Simulation summary

According to GGA-PBEsol, a tin-on-gallium substitution in CuPt-ordered In0.5Ga0.5Sb (-1.5% (0001) biaxial strain ({111} of the parent cubic lattice), 1 out of 7 replaced) has a cell parameter a of 4.400 Å, a unit-cell parameter c of 22.40 Å, a mean distance between the dopant and its 4 nearest neighbours of 2.851 Å and a relative change in mean atomic volume of 1.153 %.

According to LDA, a (110)-oriented ordered Sc0.5In0.5N surface (space group P4/mmm, tetragonal) (slab thickness = 4.6 Å) has an EA of 3.9 eV.

At the SCAN level, In substituting for Si in a sheet of SiTe2 (25% In) (remark: doubtful) shows a workfunction of 5.1 eV.

At the PET-MAD-S 1.6 (machine-learned potential) level, a neutral Se vacancy (site 6 of 7) in NbW3SSe7 (space group P3m1) (36-atom cell, from the pure elements) (remark: doubtful: it includes the strain energy of another functional's geometry) shows a formation energy of 3.4 eV.

At the SevenNet-0 (machine-learned potential) level, a (11-20)-oriented ordered Cd0.5Zn0.5O surface (space group P3m1, trigonal) (slab thickness = 5.1 Å) shows an E_surf of 0.6 J m⁻².

At the r²SCAN level, the (110) surface of L10 NiFe (space group P4/mmm) (8.7 Å film) shows a workfunction of 4.6 eV.

At the r2SCAN+D3(BJ) level, a nitrogen-on-oxygen substitution (site 3 of 4) in CuGaO8W2 (space group P2, monoclinic) (N doping level: 6.25%) shows a total spin magnetic moment of the cell of 1 μ_B and a maximum atom-resolved spin moment of 0.462 μ_B.

At the GGA-PBE level, a (110)-oriented ZB AsGa surface (slab thickness = 22.4 Å) shows an E_surf of 0.6 J m⁻². In the lab, it shows a surface energy of 0.76 J/m² ((110) face, fracture surface energy).

At the LDA level, the (100) surface of ZrVSi2 (space group Pmn21) (3.7 Å film) shows an average nearest-neighbor distance of 2.462 Å, a slab thickness between the outermost nuclei of 2.144 Å and a shortest interatomic contact of 2.384 Å.

According to GGA-PBE, In (space group R-3m) has an average DOS within approximately ±0.2 eV of the Fermi level of 0.416 states/eV per atom and a mean carrier speed at the Fermi energy of 14.74 10⁵ m/s.

At the r²SCAN level, a zirconium-on-hafnium substitution in C14 HfOs2 (1-in-12 replacement) shows an energy of substitution of 0.0 eV.

According to GGA-PBEsol, CoFeNi4Pt6 (space group I4/mmm, tetragonal) has an average DOS within approximately ±0.4 eV of the Fermi level of 1.257 states/eV per atom, a spin polarisation near the Fermi level of -34.58 %, a maximum atom-resolved spin moment of 2.952 μ_B and an energy relative to the composition-weighted average of CoPt3Ni2 and FePt3Ni2 in their P4/mmm forms of -7.935 meV per atom.

At the LDA level, an atomically thin sheet of MoSSe (space group P63mc, hexagonal) (1 layer thick) shows a cleavage energy Ecl of 0.3 J m⁻².

According to GGA-PBE, the (11-20) surface of Cd5SSe2Te2 (space group R3m) (4.5 Å film) has an EA of 3.7 eV.

According to MACE-MPA-0 (machine-learned potential), FeCo6 (space group R-3m) has a cell volume per atom of 11 Å^3/atom.

At the GGA-PBEsol level, a (0001)-oriented hexagonal close-packed Zn surface (slab thickness = 16.8 Å) (remark: doubtful) shows an E_surf of 0.6 J m⁻². Experiment gives the (0001) surface of Zn (P63/mmc) a surface energy of 0.575 J/m² (hcp, single crystal, (0001) face, cleavage).